{"formula": "GaBP2", "sg": "R3m", "case": "+0.8% isotropic strain within the (0001) plane", "xc": "HSE06@PBE", "calculated band-gap energy [eV]": 1.30}
{"formula": "Al4Sb3P", "sg": "P-43m", "case": "+3% [111] uniaxial strain", "xc": "WC", "V/N [A^3/atom]": 27.7}